Computed values

Measurements on BeO (P63mc) find a cohesive energy of 6.12 eV per atom (heats of formation). Measurements on BeO (α, P63mc) find a density of 3.01 g/cm³. BeO (Pnma) was studied in r2SCAN, where its ρ_calc equals 2.71 g/cm³ and its E_coh per atom equals 6.23 eV/atom.